Computed values

Compound & System & Theory & Remark & ¹⁷⁷Hf isotropic hyperfine parameter a$_{iso}$ [MHz] & ¹⁷⁷Hf anisotropic hyperfine parameter b (A∥ = a + 2b) [MHz] \\
\hline
baddeleyite-type hafnium oxide & nearest-neighbor Y$_{Hf}$–Li$_{i}$ pair, charge -1, spin 1/2, about C1 symmetry, nucleus: Hf with 7 O at 2.05 to 2.23 Å, 3.31 Å from the atom with the most spin & DD-PBE0 on HSE06 geometries & hardly checked against measurements for such a metal; this charge is never the stable one; the orbital term is left out, and may be large; the isotropic part lacks core polarization & 16.9 & -0.88 \\